At the r2SCAN+rVV10 level, adsorbed W cluster of size n = 4 on Cu(111) (most stable isomer not lying flat on the surface) shows a shortest intracluster W–W distance of 2.43 Å, a distance to the nearest surface Cu atom of 2.50 Å, a cluster charge by Bader (QTAIM) partitioning of 0.94 e, a sum of the Hirshfeld spin moments of the cluster atoms of 0.0 μ_B and a cluster–support adhesion energy, E_adh (gas-phase cluster fixed in the adsorbed geometry as reference, positive for binding) of 8.46 eV.

At the r2SCAN+rVV10 level, a free-standing (111) slab of polar orthorhombic (Pca21) Hf0.5Zr0.5O2 with 5 cation layers (polar axis: c, ordering: alternate Hf and Zr planes, cell area: 45 Å², adsorbed per face: 2 H2O/cell, positive-to-negative face transfer: 1 H⁺/cell) (remark: not checked against measurements) shows an expansion (+) or contraction (−) of the 1–2 cation layer spacing relative to bulk (numbering starts at the face the polarization points toward) of 0.1 %, an expansion (+) or contraction (−) of the 2–3 cation layer spacing relative to bulk (numbering starts at the face the polarization points toward) of -0.3 %, an expansion (+) or contraction (−) of the 3–4 cation layer spacing relative to bulk (numbering starts at the face the polarization points toward) of 0.0 % and an expansion (+) or contraction (−) of the 4–5 cation layer spacing relative to bulk (numbering starts at the face the polarization points toward) of 0.5 %.

At the r2SCAN meta-GGA level, a Ga atom (bonded to 5 O; 3.62 Å from the defect) at an O vacancy (charge +2; the missing O was bonded to 1 In and 2 Ga; nearest metals In at 2.3 Å, Ga at 2.5 Å, Zn at 2.9 Å, Ga at 3.1 Å and Ga at 3.5 Å) in amorphous InGaZnO4 of low density (5.53 g/cm³) (remark: such values missed their lab check; a learned potential made the glass) shows a ⁷¹Ga NMR quadrupolar coupling parameter C_Q of -18.2 MHz and an EFG tensor asymmetry of 0.85.

According to B2GP-PLYP-D3(BJ)//ωB97X-D3(BJ), dissociative electron attachment to gas-phase CrOBr yielding Br⁻ and CrO (remark: not checked against measurements; spin-contaminated) has a 0 K thermochemical limit for the reaction of 0.58 eV.

At the HSE06 on r2SCAN+rVV10 geometries level, rock salt GaN with Zn on 4.17% of the cation sites and Ti on 4.17% of the cation sites (stress-free, one quasi-random Ga44Zn2Ti2N48 cell) (remark: this method missed its lab check) shows a computed band gap (counting any defect levels) of 1.97 eV.

According to B3LYP-D4/C-PCM with no outer waters, the monoanion [Sb(C2H3O2)(OH)3]⁻ in water solution (seesaw, singlet, ligand bound by 1 carboxyl O; ligand, in any protonation state: acetate) has a highest harmonic frequency of 3784 cm⁻¹.

According to PBEsol on r2SCAN geometries, Fe on Nb's site at the coherent twin boundary on (112) in Nb [Im-3m] (after sliding sideways from the ideal structure) (remark: not checked against measurements; this method finds another magnetic state) has a segregation energy at the site closest to the fault plane (negative = bound) of 0.115 eV.

At the r2SCAN+rVV10 on r2SCAN geometries level, brittle cleavage on a (111) plane containing an interstitial nitrogen layer in Si [Fd-3m] (1.95 N atoms/nm² (1 per 4 primitive surface cells), charge-neutral supercell, cleaved between atomic layers 2.36 Å apart) (remark: not checked against measurements) shows a rigid ΔW_sep per N atom (doped minus pure crystal) of -0.15 eV, a critical stress σ_c for rigid cleavage, estimated at the r²SCAN peak-stress opening of 25.0 GPa and a relative change in maximum cleavage stress with respect to the pristine crystal, estimated at the separation where the r²SCAN traction peaks of 9.8 %.